β-Si3N4(0001) (NH2: 6.0/nm², NH: 6.0/nm²), reaction N-H* + Sn(iPr)(NMe2)3 → N-Sn(iPr)(NMe2)2* + HNMe2 (first ligand exchange), 1.50 nm² cell by rev-vdW-DF2//r²SCAN+rVV10 (remark: not checked against measurements; includes a rearrangement after desorption) -> desorption energy E_des of the gaseous product -0.46 eV
Ir (space group Fm-3m), randomly placed I atoms on Ir sites, 5.8 per 100 lattice sites, atoms at rest, averaged over directions by r²SCAN + Kubo-Greenwood on PBEsol geometries -> residual electrical resistivity 30.6 μΩ cm, residual resistivity per unit defect concentration 5.3 μΩ cm per % of sites
CrF3 in its bulk form (space group R-3c), etch reaction CrF3(s) + 2 CH4(g) → CrF(CH3)2(g) + 2 HF(g) by RPBE//r²SCAN+rVV10 (remark: only r2SCAN+rVV10 has a lab check's verdict) -> total reaction energy per atom removed 4.75 eV
indium gallium oxide (amorphous, 1 In per 1 Ga), In atom (bonded to 5 O; 2.22 Å from the defect) at an O vacancy (charge +2; the missing O was bonded to 4 In; nearest metals In at 2.1 Å, In at 2.2 Å, In at 2.2 Å, In at 2.2 Å and Ga at 3.4 Å) by DFT (r2SCAN) (remark: such values missed their lab check, which had only other elements; a learned potential made the glass) -> ¹¹⁵In quadrupolar coupling constant C_Q 169 MHz, asymmetry ηQ of the quadrupole coupling tensor 0.63